Computed values

[RPBE] B2 IrAl, Al_Ir⁰, supercell size: 32 atoms (remark: doubtful): DOS within ~0.4 eV of E_F = 0.253 states/eV per atom
[GGA-PBEsol] gold aluminum oxide AuAlO2 [R-3m, no. 166], V_Au⁰, 28-atom cell, chemical potentials of the pure elements: defect formation enthalpy ΔH_f = 0.11 eV
[PET-MAD-S 1.6+D3(BJ) (machine-learned potential)] Rb4PbCl6 [R-3c]: bulk modulus B = 17 GPa
[GGA-PBE] Mg2Sn3O8 [P63mc], neutral O vacancy (next to 3 Sn), 26-atom cell: calculated width of the largest electronic gap close to E_F = 1.080 eV, calculated gap between the highest occupied and lowest unoccupied levels = 1.080 eV